We ran DFT (r2SCAN) on Si_Ge (site 4 of 4) in ZrMn6GaGe5 (P-6m2) (1 in every 15 substituted) and found that its electronic density of states near the Fermi level (within about 0.4 eV) is 0.437 states/eV per atom, its DOS spin polarization near E_F is -14.49 %, its total spin moment m_s of the cell is 38.89 Bohr magnetons and its maximum atom-resolved spin moment is 2.541 Bohr magnetons. We ran DFT (LDA) on orthorhombic PtSi (Pnma) and found that its electronic density of states near the Fermi level (within about 0.4 eV) is 0.231 states/eV per atom. We ran LDA+U on Zn_In in La6In2CO (Fm-3m) (1 in every 8 substituted) and found that its electronic density of states near the Fermi level (within about 0.4 eV) is 0.673 states/eV per atom. We ran DFT-PBEsol on Mo_Ta in K2TaRuO6 (Fm-3m) (1 in every 4 substituted) (remark: not the ground state; doubtful) and found that its electronic density of states near the Fermi level (within about 0.4 eV) is 0.379 states/eV per atom, its DOS spin polarization near E_F is 8.33 %, its total spin moment m_s of the cell is 6.138 Bohr magnetons and its maximum atom-resolved spin moment is 1.016 Bohr magnetons. We ran MS-B86bl on neutral La_Mg in MgLaPt4Al2 (R-3m) (32-atom simulation cell) and found that its electronic density of states near the Fermi level (within about 0.4 eV) is 0.407 states/eV per atom. When Cu4Sn (P4/nbm) is calculated with hybrid DFT (HSE06), the electronic density of states near the Fermi level (within about 0.4 eV) is 0.214 states/eV per atom and the maximum phonon frequency at Γ (simulation cell) is 243.2 cm⁻¹. We ran hybrid DFT (HSE06) on neutral Pt_Ru in Ti2RuPt5 (Pbam) (32-atom simulation cell) and found that its electronic density of states near the Fermi level (within about 0.4 eV) is 0.375 states/eV per atom. When a neutral La-on-Y antisite in LaYPd5Ga2 (P4/mmm) (36-atom cell) is calculated with DFT-PBEsol, the electronic density of states near the Fermi level (within about 0.4 eV) is 0.520 states/eV per atom.